DFT results

Compound & System & Functional & Remark & Core-level Hf 4f7/2 binding-energy shift (relative to Hf bonded to 4 O in gaseous Hf(OtBu)4) [eV] & Initial-state part of the Hf 4f7/2 shift (relative to Hf bonded to 4 O in gaseous Hf(OtBu)4) [eV] & Final-state (screening) part of the Hf 4f7/2 shift (relative to Hf bonded to 4 O in gaseous Hf(OtBu)4) [eV] \\
\hline
monoclinic HfO$_{2}$($\bar{1}$11) hydroxylated to 2.3 bridged and 2.3 terminal OH groups/nm² & Hf atom (in C12H27HfO3; bonded to 3 O, and to 2 O of the surface) of the adsorbed product of the step O-H* + Hf(OtBu)4 → O-Hf(OtBu)3* + tBuOH, coverage = 0.76/nm2 & r2SCAN ΔSCF on r2SCAN+rVV10 geometries & not checked against measurements; the product may have lower forms; less sure for a transition metal in a compound & 0.29 & 1.32 & -1.03 \\